* Np₃Te₄ (I-43d): r²SCAN+rVV10 average Np Bader charge 1.53 e, average Te Bader charge -1.15 e
* Ce2MgN2Se2 (C2/m): r2SCAN average Ce Bader charge 2.00 e, average Mg Bader charge 1.70 e, average N Bader charge -1.55 e, average Se Bader charge -1.29 e
* Y11Au4In9 (Cmmm): r2SCAN average Y Bader charge 1.55 e, average Au Bader charge -1.82 e, average In Bader charge -1.09 e
* O₆PbSeW (P-1): r2SCAN average Pb Bader charge 1.55 e, average W Bader charge 3.08 e, average Se Bader charge 2.10 e, average O Bader charge -1.12 e
* F₆Fr₂RbYb (Fm-3m): r2SCAN average Fr Bader charge 0.94 e, average Rb Bader charge 0.90 e, average Yb Bader charge 2.29 e, average F Bader charge -0.84 e
* Cl₆K₂U (P-1): r²SCAN+U average K Bader charge 0.88 e, average U Bader charge 2.44 e, average Cl Bader charge -0.70 e
* Hf₂RuSi₂ (C2/m): r2SCAN average Hf Bader charge 1.51 e, average Ru Bader charge -1.44 e, average Si Bader charge -0.79 e
* ScTe₄Y₃ (Cmmm): r²SCAN+rVV10 average Y Bader charge 1.63 e, average Sc Bader charge 1.49 e, average Te Bader charge -1.59 e
* Ca3Pt6Si2 (Im-3m): r2SCAN average Ca Bader charge 1.39 e, average Pt Bader charge -0.96 e, average Si Bader charge 0.92 e
* Rh2Se3 (R-3c): r2SCAN average Rh Bader charge 0.35 e, average Se Bader charge -0.23 e
* Hf₂P₄Pd₄Zr (Pm): r2SCAN average Hf Bader charge 1.82 e, average Zr Bader charge 1.70 e, average Pd Bader charge -0.39 e, average P Bader charge -0.95 e
* Ir₄Ta₃W (Pmmm): r2SCAN average Ta Bader charge 1.39 e, average W Bader charge 0.66 e, average Ir Bader charge -1.21 e